First-principles data

| Compound | Space group | Theory | Net magnetic moment [μB/atom] |
|---|---|---|---|
| Ti4Ni2C | Fd-3m | r²SCAN | 0.00 |